{"compound": "ordered Cd0.5Hg0.5S", "space_group": "P-4m2", "method": "LDA", "average electron effective mass [m0]": 0.04}
{"compound": "cubic BP", "experiment": "electron mass 0.67 m_e (zincblende, 300 K)", "method": "PBEsol", "average electron effective mass [m0]": 0.31}
{"compound": "NaSbF6", "space_group": "Fm-3m", "method": "TPSS", "average electron effective mass [m0]": 0.98}
{"compound": "layered LiRhO2", "space_group": "R-3m", "method": "PBE", "average electron effective mass [m0]": 1.11}
{"compound": "ordered Ga0.5Al0.5N", "space_group": "P3m1", "system": "+2.4% biaxial strain parallel to (0001), zero out-of-plane strain", "method": "r2SCAN+D3(BJ)", "average electron effective mass [m0]": 0.23}
{"compound": "cadmoselite (CdSe)", "system": "at 2 GPa", "experiment": "CdSe (P63mc) at ambient pressure: electron mass 0.13 m_e (at Γ)", "method": "PBEsol", "average electron effective mass [m0]": 0.06}
{"compound": "rock-salt LiCl", "system": "at 6 GPa", "method": "PBE", "average electron effective mass [m0]": 0.42}
{"compound": "HfSiC2", "space_group": "P3m1", "method": "GLLB-SC", "average electron effective mass [m0]": 0.41}